{"compound": "ScY3Mg2", "system": "(101) thin film, t_film ≈ 14 Å, surface ∥ parent {301}_tet", "method": "BLYP", "density of states within about 0.2 eV of the Fermi energy [states/eV per atom]": 1.465}
{"compound": "PtBa4P", "space_group": "#15", "method": "PBEsol", "lowest zone-center optical phonon frequency (negative if imaginary) [cm⁻¹]": 29.97}
{"compound": "(101) ZnPt4Fe surface", "space_group": "#123", "system": "10.6 Å thick film", "method": "PBEsol", "avg. NN distance r_NN [angstrom]": 2.585, "vertical distance between the film's topmost and bottommost nuclei [angstrom]": 9.500, "shortest interatomic contact [angstrom]": 2.548}
{"compound": "Ni7Nb", "space_group": "#187", "system": "neutral Ni-site vacancy (V_{Ni}) (site 1 of 3), niobium-rich, 24 atoms/cell", "method": "PET-OMAD-S (machine-learned potential)", "formation enthalpy [eV]": 1.58}
{"compound": "Al5Mo", "space_group": "#167", "system": "Zr at the Mo position (Zr_{Mo}), substitution level 1/8", "method": "r2SCAN", "a-axis length [angstrom]": 4.929, "c [angstrom]": 26.34, "mean distance between the dopant and its 12 nearest neighbours [angstrom]": 2.839, "relative change in volume per atom [%]": 1.528}
{"compound": "HgZn2S3", "space_group": "Cmc21", "system": "(010) surface, 10.2 Å film", "method": "PBEsol", "ionisation energy [eV]": 5.60}
{"compound": "MgAu6", "space_group": "P4/mmm", "system": "In substituting for Au (8-fold site), 1 in 24", "method": "r²SCAN+SOC", "density of states within about 0.4 eV of the Fermi energy [states/eV per atom]": 0.289}
{"compound": "(11-20) SnV4C2Se surface", "space_group": "#187", "system": "7.7 Å thick film", "method": "SOGGA", "E_vac − E_F [eV]": 4.27}
{"compound": "Sc5Pd2Au", "space_group": "I4/mcm", "method": "HSE06", "density of states within about 0.4 eV of the Fermi energy [states/eV per atom]": 0.717}
{"compound": "Y2Rh3Cu", "space_group": "R-3m", "system": "neutral Y vacancy, 24-atom cell", "method": "r²SCAN+rVV10", "remark": "doubtful: the average over energy may be far from the value at the Fermi level itself, and can even change the other way", "density of states within about 0.4 eV of the Fermi energy [states/eV per atom]": 0.713}
{"compound": "InGaPSb", "space_group": "Pmm2", "method": "HSE06", "calculated band gap [eV]": 0.63}
{"compound": "(11-20) SnPb3MgS5 surface", "space_group": "#160", "system": "6.1 Å thick film", "method": "BLYP", "electron affinity [eV]": 3.53}
{"compound": "(010) ordered CdS0.5Se0.5 surface", "space_group": "#59", "system": "11.0 Å thick film", "method": "HSE06", "calculated lowest direct bandgap [eV]": 0.995}
{"compound": "Ti4CO5", "space_group": "#2", "system": "Hf at the Ti position (Hf_{Ti}) (next to 1 C and 5 O), substitution level 1/12", "method": "HSE06", "density of states within about 0.4 eV of the Fermi energy [states/eV per atom]": 0.248}
{"compound": "(100) Na2RbSbO4 surface", "space_group": "#121", "system": "5.9 Å thick film", "method": "r2SCAN", "ionisation energy [eV]": 6.23}
{"compound": "(010) GaZnAgTe3 surface", "space_group": "#8", "system": "6.5 Å thick film", "method": "HSE06", "calculated band gap [eV]": 1.83}
{"compound": "VSnO4", "space_group": "I41md", "system": "(110) surface, 13.9 Å film", "method": "PBEsol", "density of states within about 0.2 eV of the Fermi energy [states/eV per atom]": 0.364, "spin polarization around the Fermi energy [%]": 77.83, "maximum site-projected spin moment [μB]": 0.884}
{"compound": "(110) Pt2Mo surface", "space_group": "#71", "system": "11.3 Å thick film", "method": "HSE06", "calculated band gap [eV]": 0.00}
{"compound": "Ga2Ni2Sr", "space_group": "#70", "method": "LDA", "remark": "doubtful: it includes the strain energy of another functional's geometry", "formation enthalpy [eV atom⁻¹]": -0.42}
{"compound": "ordered Sr1.5Ca0.5RhAgN", "space_group": "#69", "method": "HSE06", "atomic volume [Å3/atom]": 21.7}
{"compound": "Sc2InF7", "space_group": "Cmmm", "method": "LDA", "calculated band gap [eV]": 3.34}
{"compound": "Ba2CdAsBi", "space_group": "Cmc21", "system": "(100) surface, 4.7 Å film", "method": "r2SCAN", "surface energy per unit area [J/m2]": 0.56}
{"compound": "PdMg11Ca", "space_group": "#12", "method": "LDA (VWN)", "density of states within about 0.4 eV of the Fermi energy [states/eV per atom]": 0.482}
{"compound": "TaCa6O8", "space_group": "#225", "method": "BEEF-vdW", "remark": "doubtful: it includes the strain energy of another functional's geometry", "formation enthalpy [eV atom⁻¹]": -2.98}